When a complex of substitutional carbon on the aluminum site and substitutional calcium on the aluminum site in alpha-Al₂O₃ (charge -2, C1 symmetry, local vibrational mode: the 2nd highest of 2, mainly a stretch of O-C) is calculated with r2SCAN (remark: its lab check passed, but had no case like this), the harmonic vibrational frequency is 1000 cm⁻¹, the harmonic vibrational wavenumber after ¹²C → ¹³C isotopic substitution of the defect's C is 978 cm⁻¹ and the harmonic vibrational frequency with ¹⁸O substituted for ¹⁶O at an O site 1.39 Å from the defect C atom is 987 cm⁻¹.
We ran PBEsol on the band of the bend of GeH bonded to Ge and two Si (4 modes per cell) at the reacting site after the step Cl* + H* → HCl(g) (with one atom from each of two neighbouring top atoms that aren't dimerised (GeH-Cl and GeH-H); each site atom also has an outer H) on Si(001)-(2×1):H surface (termination intact outside the sites involved) (2.4 nm² cell) (remark: the product may have lower forms) and found that its intensity-weighted mean harmonic frequency is 543 cm⁻¹.
When a complex of substitutional magnesium on the zinc site and an interstitial hydrogen atom in ZnGaInO₄ (P2/m, #10) (Ga and Zn ordered in rows, charge +1, C1 symmetry, local vibrational mode: the 3rd highest of 3, a bend or wag of H across its bond to O) is calculated with HSE06 at r2SCAN's lattice (remark: may lie within the host's longitudinal optical band), the harmonic vibrational frequency is 701 cm⁻¹.
When N on O's site next to Si on In's site in bixbyite In2O3 (Ia-3) (charge +3, C1 symmetry, local vibrational mode: the 3rd highest of 6) is calculated with HSE06 at r2SCAN's lattice (remark: its lab check passed, but had no case like this), the harmonic vibrational frequency is 756 cm⁻¹.
We ran PBEsol on the band of the C-H stretch of CH3 bonded to C (the highest in wavenumber of 3 such; one mode per cell) at the reacting site after the step Hf(NEtMe)4 → Hf(NEtMe)3* + NEtMe* on β-Si₃N₄(0001) with no adsorbed species (1.5 nm² cell) (remark: such values missed their lab check in r2SCAN+rVV10; the product may have lower forms) and found that its harmonic frequency is 3045 cm⁻¹.
When a loss peak (mostly the O-H stretch of OH bonded to two Zr; the higher in wavenumber of 2 such) in the infrared difference spectrum (after less before, reacting groups only, field normal to the surface, 20 cm-1 line width) of the step O-H* + HfCl4 → O-HfCl3* + HCl on hydroxylated monoclinic ZrO2(-111), with 4.5 bridging OH per nm² (1.3 nm² cell) is calculated with r2SCAN+rVV10 (remark: such values missed their lab check in r2SCAN+rVV10; the product may have lower forms), the harmonic frequency is 3779 cm⁻¹.
When the band of the bend of OH bonded to Si (the 3rd highest in wavenumber of 3 such; one mode per cell) at the reacting site after the step O-SiH2I* + H2O → O-SiH2(OH)* + HI (earlier: SiH2I2 binds at O-H and loses I as HI) on α-cristobalite SiO₂(101) surface with 4.9 single silanol groups per nm² (1.6 nm² cell) is calculated with rev-vdW-DF2 (remark: such values missed their lab check in r2SCAN+rVV10; the product may have lower forms), the harmonic frequency is 906 cm⁻¹.
When a complex of a substitutional indium impurity and an interstitial hydrogen atom in Ge-I (at the measured lattice, charge 0, Cs symmetry, local vibrational mode: the 3rd highest of 3, a bend or wag of H across its bonds to Ge and In) is calculated with r2SCAN (remark: the cell may be too small), the harmonic vibrational frequency is 348 cm⁻¹ and the harmonic frequency calculated in the 64-atom host supercell with one k-point is 368 cm⁻¹.
When a complex of substitutional magnesium on the hafnium site and an interstitial hydrogen atom in monoclinic HfO₂ (charge -1, C1 symmetry, local vibrational mode: the highest of 3, mainly a stretch of O-H) is calculated with r2SCAN (remark: rough, as the stretch pulls hard on its neighbours), the harmonic vibrational frequency is 3172 cm⁻¹, the harmonic vibrational frequency of the deuterated defect (H → D) is 2313 cm⁻¹ and the harmonic vibrational frequency with ¹⁸O substituted for ¹⁶O at an O site 0.99 Å from the defect H atom is 3161 cm⁻¹.
We ran RPBE at r2SCAN's lattice on substitutional silicon on the gallium site in hexagonal GaN (charge +1, C3v symmetry, local vibrational mode: the 2nd highest of 5, mostly of atoms other than the defect's Si) (remark: may lie within the host's longitudinal optical band) and found that its harmonic vibrational frequency is 766 cm⁻¹.
We ran r2SCAN on a complex of substitutional chlorine on the carbon site and an interstitial oxygen atom in 4H-SiC (4H polytype, charge +3, C1 symmetry, local vibrational mode: the only one, an asymmetric C-O-Si stretch) (remark: the structure may be metastable in r2SCAN) and found that its harmonic vibrational frequency is 1192 cm⁻¹, its ¹⁸O-labelled mode wavenumber in the harmonic approximation (label replacing the ¹⁶O of the defect) is 1156 cm⁻¹ and its harmonic frequency with ¹³C replacing one ¹²C atom 1.43 Å from the defect's O is 1176 cm⁻¹.
When a complex of a silicon-on-hafnium antisite defect and an interstitial hydrogen atom in zircon-type HfSiO₄ (charge -1, C1 symmetry, local vibrational mode: the 3rd highest of 4, mostly of atoms other than the defect's H and Si, in a phonon gap) is calculated with PBEsol at r2SCAN's lattice (remark: its lab check passed, but had no case like this), the harmonic vibrational frequency is 818 cm⁻¹.
We ran r2SCAN on a complex of substitutional germanium on the yttrium site and substitutional nitrogen on the oxygen site in cubic Y₂O₃ (Ia-3, #206) (charge +4, C1 symmetry, local vibrational mode: the 3rd highest of 4 found about its light atoms) (remark: its lab check passed, but had no case like this) and found that its harmonic vibrational frequency is 682 cm⁻¹, its localised-mode wavenumber in the harmonic approximation for ¹⁵N rather than ¹⁴N on the defect's N site is 676 cm⁻¹ and its ω_harm (¹⁶O → ¹⁸O at a nearby O) is 660 cm⁻¹.
When gaseous FeH2⁺ (quartet, rearranged, cation of: iron dihydride) is calculated with ωB97X-D3(BJ), the harmonic frequency 1 of 3 (lowest to highest) is 1004 cm⁻¹, the harmonic frequency 2 of 3 (lowest to highest) is 1129 cm⁻¹ and the harmonic frequency 3 of 3 (lowest to highest) is 3803 cm⁻¹.
When a gain peak (mostly the rock of CH3 bonded to N; the higher in wavenumber of 2 such) in the infrared difference spectrum (after less before, reacting groups only, field normal to the surface, 20 cm-1 line width) of the step Si-H* + Hf(NMe2)4 → Si-Hf(NMe2)3* + HNMe2 on hydrogen-covered (100) face of Si₀.₅Ge₀.₅ (2×1 phase, one H bound to each dimer atom) (1.2 nm² cell) is calculated with r2SCAN+rVV10 (remark: one random arrangement of the alloy; the product may have lower forms), the harmonic frequency is 1286 cm⁻¹.
When gaseous ZrOCl⁺ (singlet, cation of: chlorooxozirconium) is calculated with ωB97X-D3(BJ), the harmonic frequency 1 of 3 (lowest to highest) is 204 cm⁻¹, the harmonic frequency 2 of 3 (lowest to highest) is 468 cm⁻¹ and the harmonic frequency 3 of 3 (lowest to highest) is 1078 cm⁻¹.